Computed values

When PbSe2(100) surface in I4/mcm (film thickness 12.8 Å) is calculated with r²SCAN, the surface energy σ is 0.38 J/m^2.
We ran r²SCAN on the (11-20) surface of BaAuZnIn in R3m (4.5 Å film) and found that its surface energy σ is 0.65 J/m^2.
We ran PET-OMAD-S (machine-learned potential) on Pt4Rh(0001) surface in R-3m (film thickness 11.2 Å) and found that its surface energy σ is 1.46 J/m^2.
When B2Ti2W(100) surface in P4/mbm (film thickness 12.0 Å) is calculated with HSE06 (remark: doubtful: it includes the strain energy of another functional's geometry), the surface energy σ is 3.66 J/m^2.
When I5Na4Rb(110) surface in C2/m (film thickness 8.8 Å) is calculated with N12 (remark: doubtful: it includes the strain energy of another functional's geometry), the surface energy σ is 0.14 J/m^2.
When the (010) surface of Ga4N3As in Cm (8.4 Å film) is calculated with HSEsol (remark: doubtful: it includes the strain energy of another functional's geometry), the surface energy σ is 0.62 J/m^2.
When Al3Cu4W(110) surface in P4/mmm (film thickness 9.7 Å) is calculated with AM05 (remark: doubtful: it includes the strain energy of another functional's geometry), the surface energy σ is 1.68 J/m^2.
We ran PET-OMat-S (machine-learned potential) on HfNbSnTi(110) surface in P4mm (film thickness 4.9 Å) and found that its surface energy σ is 1.42 J/m^2.
We ran r²SCAN on the (11-20) surface of LaPt4CuGa2 in R-3m (10.6 Å film) and found that its surface energy σ is 1.34 J/m^2.
When Br3CsMg(10-10) surface in P63/mmc (film thickness 19.6 Å) is calculated with r²SCAN, the surface energy σ is 0.11 J/m^2.
We ran PBEsol on Co3NiPt4(100) surface in I4/mmm (film thickness 5.7 Å) and found that its surface energy σ is 2.60 J/m^2.
When AlIn2Sc5(100) surface in I4/mmm (film thickness 8.9 Å) is calculated with HSE06 (remark: doubtful: it includes the strain energy of another functional's geometry), the surface energy σ is 1.15 J/m^2.
We ran PBEsol on Cu2P(111) surface in Fm-3m (film thickness 9.4 Å) and found that its surface energy σ is 0.88 J/m^2.
When MnNi3(100) surface in I4/mmm (film thickness 3.5 Å) is calculated with PET-OMat-S (machine-learned potential) (remark: not the ground state), the surface energy σ is 2.18 J/m^2.
We ran r²SCAN on BaGe2Mg2(100) surface in I4/mmm (film thickness 4.6 Å) and found that its surface energy σ is 0.82 J/m^2.
When the (11-20) surface of Au2AgZn in R-3m (13.1 Å film) is calculated with PET-MAD-S 1.6 (machine-learned potential), the surface energy σ is 1.00 J/m^2.
When S2SeTe2Zn5(010) surface in Cm (film thickness 4.0 Å) is calculated with HSE06, the surface energy σ is 0.23 J/m^2.
We ran PET-OMAD-S (machine-learned potential) on AuBi2Ca(100) surface in I4/mmm (film thickness 9.4 Å) and found that its surface energy σ is 0.57 J/m^2.
When the (11-20) surface of Ti2PtCuAl2 in P-6m2 (6.5 Å film) is calculated with r2SCAN+SOC (remark: doubtful: it includes the strain energy of another functional's geometry), the surface energy σ is 1.95 J/m^2.
When Au2Nb(10-10) surface in P6/mmm (film thickness 16.0 Å) is calculated with MACE-MPA-0 (machine-learned potential), the surface energy σ is 1.49 J/m^2.
When La3P2S(11-20) surface in P-3m1 (film thickness 4.2 Å) is calculated with r2SCAN+SOC, the surface energy σ is 1.09 J/m^2.
When In2IrLa(010) surface in Cmcm (film thickness 15.3 Å) is calculated with r2SCAN+SOC, the surface energy σ is 0.90 J/m^2.
We ran LDA on Pd3Sb2(010) surface in Ibam (film thickness 21.7 Å) (remark: doubtful: it includes the strain energy of another functional's geometry) and found that its surface energy σ is 0.83 J/m^2.
We ran r²SCAN on the (010) surface of IrSnTe4 in C2/m (6.1 Å film) (remark: doubtful: it includes the strain energy of another functional's geometry) and found that its surface energy σ is 0.60 J/m^2.